DFT results

Calculations on TiIrP (space group P2_1/m, monoclinic) with HSE06 yield a theoretical band gap of 0.00 eV.
Calculations on ordered LaGe0.5Si1.5 (space group Imm2, orthorhombic) with r2SCAN yield a ΔEf of -0.71 eV atom⁻¹.
With r2SCAN+rVV10, we obtain for Cs2MnSiS4 (space group Fddd, orthorhombic) a VB1–VB2 splitting in the spin channel of the VBM of 0.03 eV.
Calculations on BaRhSnGe (space group P4/nmm, tetragonal) with r2SCAN yield a principal component of the electric field gradient at the barium site of -12.2 ×10²¹ V/m², an asymmetry parameter of the electric field gradient at Ba of 0.00, a magnitude of the Ba quadrupole coupling constant of 69.8 MHz, a highest-frequency Ba NQR line of 34.9 MHz, a principal component of the electric field gradient at the rhodium site of 1.75 ×10²¹ V/m² and an asymmetry parameter of the electric field gradient at Rh of 0.00.
With r2SCAN, we obtain for PtGeBi (space group P213) a theoretical band-gap energy (incl. SOC) of 0.00 eV.
With r2SCAN, we obtain for K3NdV2O8 (space group P21/m) (remark: elastically unstable) a 11 component of the elastic stiffness tensor in Voigt notation of 84.4 GPa, a 12 component of the elastic stiffness tensor in Voigt notation of 21.9 GPa, a 13 component of the elastic stiffness tensor in Voigt notation of 29.4 GPa, a 22 component of the elastic stiffness tensor in Voigt notation of 83.6 GPa, a 23 component of the elastic stiffness tensor in Voigt notation of 28.0 GPa and a 33 component of the elastic stiffness tensor in Voigt notation of 118 GPa.
With r2SCAN+U, we obtain for Mg2NiO3 (space group C2/m) a pressure coefficient of the band gap dE_g/dP of 8.4 meV/GPa, a theoretical derivative of the band gap with respect to ln V of -1.53 eV, a theoretical rate of change of the minimum vertical gap with the natural logarithm of volume of -1.47 eV, a d(log moment)/d(log volume) of 0.00 and a bulk modulus (K) of 181 GPa.
With HSE06, we obtain for C22H26CdCl2N6O12 (space group P-1, triclinic) a theoretical smallest direct gap of 3.41 eV and a theoretical band-gap energy (incl. SOC) of 3.37 eV.